Compound  Space group  System  Functional  Remark  Result
hexagonal Au3Ag2In(11-20)  #187  5.9 Å film  r2SCAN meta-GGA  doubtful: the cells may differ in a second way, such as a distortion that only some of them made, so their differences needn't come from the stated change  electron work function 4.61 eV
Hf2PtSi2  P4/mbm  -  PET-OMat-S (machine-learned potential)  without LO-TO splitting  highest-frequency Γ mode without LO–TO splitting 455 cm^-1
trigonal CoAg3Cu2(11-20)  #156  6.8 Å film  r2SCAN meta-GGA  -  E_surf 1.13 J/m²
cubic Zr7Te  #225  V_{Te}[0], 32-atom cell, Zr-rich  PET-OMat-S (machine-learned potential)  -  formation enthalpy 2.73 eV
tetragonal La8SiSb5  #82  Si_{Sb}[0] (site 1 of 2), 28-atom cell  DFT (PBEsol)  doubtful: the average over energy may be far from the value at the Fermi level itself, and can even change the other way  electronic DOS in a window of about ±0.4 eV centered on the Fermi energy 0.855 states/eV per atom
AlB2-type UB2  -  Nb_{U}, 1 in 12  DFT (PBEsol)  -  substitution energy 0.24 eV
ZnIn2TiO6  R3  N substituting for O (3-fold site), 1 in 24  r2SCAN meta-GGA  -  a-axis length 5.322 Å; c 14.21 Å; average distance from the impurity site to its closest neighbour 1.988 Å; relative change in volume per atom 0.569 %
CaPb2Br6  -  neutral Pb vacancy in a sheet, 27-atom cell  HSE06 hybrid DFT  -  thickness between the outermost atoms 3.429 Å; average displacement of first-nearest-neighbor atoms away from the defect site 0.112 Å; largest displacement magnitude among host-lattice atoms 0.477 Å
rhombohedral BiSbSe2Te  #160  2D sheet, 1 layer  r2SCAN+D4  -  conduction-band effective mass 0.11 m0
cubic ScCu4Al  #216  Cu_{Sc}[0], 24-atom cell, from the pure elements  HSE06 hybrid DFT  doubtful: it includes the strain energy of another functional's geometry  formation enthalpy 1.99 eV
cubic KTlCl2  #225  -  r2SCAN meta-GGA  -  conduction-band effective mass 0.49 m0
tetragonal SrIrSi  #129  -  DFT (PBEsol)  -  second-order elastic constant C33 24.96 GPa; second-order elastic constant C44 29.60 GPa; Poisson's ratio (Voigt–Reuss–Hill average) 0.160; polycrystalline P-wave velocity 3.595 km s⁻¹; isotropic aggregate V_S 2.288 km s⁻¹; Debye temperature from elastic wave velocities 262.9 K
Ta2W9Mo  -  (10-10) thin film, about 8 Å thick ({211} on the underlying cubic axes)  r2SCAN meta-GGA  -  electronic DOS in a window of about ±0.2 eV centered on the Fermi energy 0.708 states/eV per atom
hexagonal WO3  #185  N_{O} (next to 1 W), 1 in 18  TPSS  -  net spin magnetic moment per cell 1 μ_B; maximum local spin moment 0.505 μ_B
alpha-CuI2O6  -  -  HISS  -  calculated ε(lowest unoccupied) − ε(highest occupied) 4.512 eV; maximum local spin moment 0.816 μ_B
Li2TaO3  C2/m  neutral Li vacancy (site 3 of 3), 36-atom cell, from the pure elements  WC  doubtful: it includes the strain energy of another functional's geometry  formation enthalpy 1.99 eV